DFT results

r2SCAN+rVV10 gives ordered Sr4Sb0.5As2.5 [No. 82] a PDOS(E_F) of strontium 4d orbitals per eV per atom of Sr of 0.31, a PDOS(E_F) of antimony 5s orbitals per eV per atom of Sb of 0.007, a PDOS(E_F) of antimony 5p orbitals per eV per atom of Sb of 2.18, a PDOS(E_F) of arsenic 4s orbitals per eV per atom of As of 0.007 and a PDOS(E_F) of arsenic 4p orbitals per eV per atom of As of 1.33.
r2SCAN gives Ta6Fe5Ni [No. 71] a calculated fundamental gap including spin–orbit effects of 0.00 eV.
r2SCAN gives CuGaZrSe3 [Cmcm] a bulk modulus of 38.5 GPa.
r2SCAN predicts that In5Sb [P-62m] has an average Bader charge of In of 0.09 e and an average Bader charge of Sb of -0.45 e.
r2SCAN+rVV10 predicts that Cs5BrCl4 [I4/m] has a B/G of 2.56, a speed of longitudinal sound waves of 2.62 km s⁻¹, a shear wave velocity of 1.33 km s⁻¹, a Debye velocity of 1.49 km s⁻¹, a Debye temperature (Θ_D) of 127 K and an amorphous limit of the lattice thermal conductivity of 0.24 W m⁻¹ K⁻¹.
r2SCAN gives Nb3In [P4/mmm] a PDOS(E_F) of niobium 4d orbitals per eV per atom of Nb of 0.63, a PDOS(E_F) of indium 5s orbitals per eV per atom of In of 0.011 and a PDOS(E_F) of indium 5p orbitals per eV per atom of In of 0.22.
r2SCAN gives lanthanum scandium oxide [No. 140] an average Bader volume per La atom of 18.6 Å^3, an average Bader volume per Sc atom of 7.8 Å^3 and an average Bader volume per O atom of 13.2 Å^3.
r2SCAN gives Ti2IrGa [No. 216] a CIELAB lightness of 79, an a* of 1, a yellowness (b*) of 1 and a CIELAB chroma of 1.
r2SCAN+rVV10 predicts that AgBi3Te5 [No. 12] has an elastic tensor component C44 of 8.1 GPa, an elastic tensor component C55 of 20.1 GPa, an elastic tensor component C66 of 24.3 GPa, an elastic tensor component C15 of 3.2 GPa, an elastic tensor component C25 of 0.5 GPa and an elastic tensor component C35 of 11.1 GPa.
r2SCAN gives VCuAl [P4/nmm] a K_0 of 152 GPa.
r2SCAN gives WMnCoIr [Pmmm] a density of states at the Fermi energy including spin-orbit interaction of 0.47 per eV per atom and a cohesive energy E_c including the spin-orbit interaction of 5.56 eV/atom.
r2SCAN+rVV10 shifted to the HSE06 gap gives silicon(II) chloride [No. 62] a photon energy hν at the 1 per micron onset of direct absorption of 2.85 eV, a calculated absorption onset relative to the band gap of 0.08 eV, a photon energy hν at the 10 per micron onset of direct absorption of 2.91 eV, a direct-transition absorption coefficient α(589 nm) of 0.00 per μm and a limiting efficiency of a 0.5-micrometre-thick solar cell based on the direct absorption spectrum of 6.1 %.